[HSE06 on r²SCAN geometries] non-crystalline InGaZnO4 formed by cooling at 270 kelvin per picosecond, Zn atom (bonded to 4 O; 2.67 Å from the defect) at an O vacancy holding one H (charge -1; as H on metal; the missing O was bonded to 1 In, 1 Ga and 2 Zn; nearest metals Ga at 1.9 Å, In at 2.2 Å, Zn at 2.2 Å, Zn at 2.7 Å and Zn at 3.6 Å) (remark: such values missed their lab check; a learned potential made the glass; it may ionize in a larger cell; metals trap two of the electrons, and in HSE06 such forms are almost never as stable as charge +1): quadrupole coupling C_Q of ⁶⁷Zn = -34.4 MHz